DFT results

According to HSE06-D3//r²SCAN+rVV10, HfCp2Cl2 adsorbed on dried amorphous SiO2, with strained, exposed Si and 1.4 free OH per nm² (coverage 0.69 per nm², intact) (remark: the same calculation in r2SCAN+rVV10 missed its lab check; one small patch, and a learned potential made the glass; the surface is metastable, as it has a lower form) has a ΔE_ads (negative means binding) of -1.26 eV.